First-principles data

HSE06 run on ordered Mg0.8Hg0.2S in Cmc21, no. 36 finished: total magnetic moment per atom = 0.0 Bohr magnetons per atom
r2SCAN run on La5RuTe4 in C2/m, no. 12 finished: total magnetic moment per atom = 0.0 Bohr magnetons per atom
r²SCAN+rVV10 run on P2S7 in P-1, no. 2 finished: total magnetic moment per atom = 0.0 Bohr magnetons per atom
r2SCAN run on Sc3Se4 in I4/mmm, no. 139 finished: total magnetic moment per atom = 0.0 Bohr magnetons per atom
r2SCAN run on La7ErNb24O72 in P1, no. 1 (remark: 4f moments left out) finished: total magnetic moment per atom = 0.0 Bohr magnetons per atom
PBEsol run on Ti6PtSb in Pm-3, no. 200 finished: total magnetic moment per atom = 0.0 Bohr magnetons per atom
r²SCAN+U run on Sr8Cu7CdF32 in Immm, no. 71 (remark: the magnetic order is undecided) finished: total magnetic moment per atom = 0.0 Bohr magnetons per atom
r²SCAN+rVV10 run on KCuHfTe3 in P21/m, no. 11 finished: total magnetic moment per atom = 0.0 Bohr magnetons per atom